Calculated properties

- RhPtNiAl₃ in P4mm, tetragonal: PET-OMat-S (machine-learned potential) atomic volume 13.4 Å^3/atom